* a-Al2O3 (7.2 OH/nm²), reaction [C6H6N]* + Mo(PhEt)2 → [C6H6N]Mo(PhEt)* + PhEt (Mo(PhEt)2 = bis(ethylbenzene)molybdenum) at a full inhibitor layer of aniline (bound by aniline + OH* → C6H6N* + H2O; 4.5 per nm²), 1.11 nm² cell, gas at 10 Pa: transition-state theory on rev-vdW-DF2//r2SCAN+rVV10 (remark: not checked against measurements; one patch of a glass that a learned potential made; the slab has a lower form; with estimated vibrations) Ea,des of the gaseous product at 250 °C (Arrhenius) 0.49 eV, log10 of the desorption rate constant of the gaseous product in s⁻¹ at 250 °C 12.1
* amorphous SiO2 with 4.1 OH per nm², reaction O-H* + Si(NCO)4 → O-Si(NCO)3* + HNCO, 1.45 nm² cell, gas at 10 Pa: transition-state theory on optB88-vdW//r2SCAN+rVV10 (remark: not checked against measurements; one patch of a glass that a learned potential made; the slab has a lower form) Ea,des of the gaseous product at 250 °C (Arrhenius) 0.50 eV, log10 of the desorption rate constant of the gaseous product in s⁻¹ at 250 °C 12.0
* a-HfO2 (6.7 OH/nm²), reaction O-H* + Hf(MeCp)2Me(OMe) → O-Hf(MeCp)2Me* + MeOH (Hf(MeCp)2Me(OMe) = methoxo(methyl)bis(methylcyclopentadienyl)hafnium) at a full inhibitor layer of bis(dimethylamino)dimethylsilane (bound by SiMe2(NMe2)2 + H* → SiC4H12N* + C2H7N; 1.7 per nm²), 1.19 nm² cell, gas at 10 Pa: transition-state theory on r2SCAN+rVV10 (remark: not checked against measurements; a product has no bond to the surface, and might desorb; a surface atom is drawn up, over an unknown barrier; one patch of a glass that a learned potential made; with estimated vibrations) Ea,des of the gaseous product at 250 °C (Arrhenius) 0.95 eV, log10 of the pre-exponential factor for product desorption in s⁻¹ at 250 °C 15.7, log10 of the desorption rate constant of the gaseous product in s⁻¹ at 250 °C 6.5
* clean W(110), reaction [C2H3O2]* + Mo(C6H6)2 → [C2H3O2]Mo(C6H6)* + C6H6 at a full inhibitor layer of acetic acid (bound by AcOH → C2H3O2* + ½ H2; 7.4 per nm²), 1.48 nm² cell, gas at 10 Pa: transition-state theory on optB88-vdW//r2SCAN+rVV10 (remark: not checked against measurements; with estimated vibrations) Ea,des of the gaseous product at 250 °C (Arrhenius) 0.76 eV, log10 of the desorption rate constant of the gaseous product in s⁻¹ at 250 °C 9.3
* (0001) surface of β-Si3N4 with 6.0 OH and 6.0 NH groups per square nanometre, reaction OH* + EtOH → OEt* + H2O (EtOH = ethanol), 1.50 nm² cell, gas at 10 Pa: transition-state theory on ωB97M-V//r2SCAN+rVV10 (remark: not checked against measurements; the slab has a lower form) Ea,des of the gaseous product at 250 °C (Arrhenius) 0.41 eV, log10 of the desorption rate constant of the gaseous product in s⁻¹ at 250 °C 12.7
* AlN(0001), with NH2 on three in four of the top Al atoms and NH3 on the rest, reaction N-H* + MoOCl4 → N-MoOCl3* + HCl, 1.00 nm² cell, gas at 10 Pa: transition-state theory on HSE06-D3(BJ)//r2SCAN+rVV10 (remark: not checked against measurements; other bonds change too; the adsorbed by-product has given its proton to another atom; the polar slab has an unscreened field) Ea,des of the gaseous product at 250 °C (Arrhenius) 0.45 eV, log10 of the desorption rate constant of the gaseous product in s⁻¹ at 250 °C 12.1
* wurtzite CoO(0001) with 5.7 bridging OH per nm² (a model of cobalt's native oxide), reaction Ru(tmm)(CO)3 → C7H5O3Ru* + H* (by C-H scission, and then H2O leaves to the gas; Ru(tmm)(CO)3 = tricarbonyl(trimethylenemethane)ruthenium) at a full inhibitor layer of acetylacetone (enol) (bound by Hacac + OH* → C5H7O2* + H2O; 2.8 per nm²), less one molecule per cell,, 1.40 nm² cell, gas at 10 Pa: transition-state theory on r2SCAN+rVV10 (remark: not checked against measurements; other bonds change too; with estimated vibrations) Ea,des of the gaseous product at 250 °C (Arrhenius) 0.82 eV, log10 of the pre-exponential factor for product desorption in s⁻¹ at 250 °C 16.8, log10 of the desorption rate constant of the gaseous product in s⁻¹ at 250 °C 8.9
* a-TiO2 (4.1 OH/nm²), reaction O-H* + HfCl4 → O-HfCl3* + HCl at a full inhibitor layer of 3-hexyne (bound by hexyne + H* → C6H11*; 2.7 per nm²), less one molecule per cell,, 1.46 nm² cell, gas at 10 Pa: transition-state theory on HSE06-D3(BJ)//r2SCAN+rVV10 (remark: not checked against measurements; one patch of a glass that a learned potential made; the separated products may be too high; with estimated vibrations) Ea,des of the gaseous product at 250 °C (Arrhenius) 0.46 eV, log10 of the desorption rate constant of the gaseous product in s⁻¹ at 250 °C 11.3
* Cu2O(100) surface bearing 5.6 bridging OH groups per nm², representing the native oxide of copper, reaction O-H* + SiMe3(NMe2) → O-SiMe3* + HNMe2 (SiMe3(NMe2) = (dimethylamino)trimethylsilane), 1.43 nm² cell, gas at 10 Pa: transition-state theory on optB88-vdW//r2SCAN+rVV10 (remark: not checked against measurements) Ea,des of the gaseous product at 250 °C (Arrhenius) 0.64 eV, log10 of the desorption rate constant of the gaseous product in s⁻¹ at 250 °C 10.6
* m-ZrO2(-111) hydroxylated with 4.5 bridging OH nm⁻², reaction C6H11O* + H2 → C6H12O + H* at a full inhibitor layer of 3-hexyne (bound by hexyne + H* → C6H11*; 3.0 per nm²), 1.33 nm² cell, gas at 10 Pa: transition-state theory on r2SCAN+rVV10 (remark: this method missed its lab check on layers' densities and losses) Ea,des of the gaseous product at 250 °C (Arrhenius) 0.90 eV, log10 of the pre-exponential factor for product desorption in s⁻¹ at 250 °C 19.3, log10 of the desorption rate constant of the gaseous product in s⁻¹ at 250 °C 10.7